First-principles data

Calculations on Bi2FeAlO6 (P4/mmm) with WC yield a magnetic moment per atom of 0.42 μB per atom.
With rev-vdW-DF2, we obtain for tetragonal Cu$_4$STe$_3$ (P4mm, No. 99) a volume per atom of 20.9 Å^3/atom.